DFT results

Compound & Space group & Method & Result \\
\hline
C2GeSi8Sn & Cm & r²SCAN & average distance d_avg from Ge to the 4 nearest atoms 2.336 angstrom; average distance d_avg from Sn to the 4 nearest atoms 2.471 angstrom \\
Mg2Ge2PSb3 & C2 & r²SCAN & average distance d_avg from Ge to the 4 nearest atoms 2.576 angstrom \\
titanite-type CaGe2O5 & C2/c & r²SCAN & average distance d_avg from Ge to the 4 nearest atoms 1.816 angstrom \\